At the r²SCAN level, lutetium nickel borocarbide in I4/mmm, tetragonal shows a bulk modulus of 204 GPa.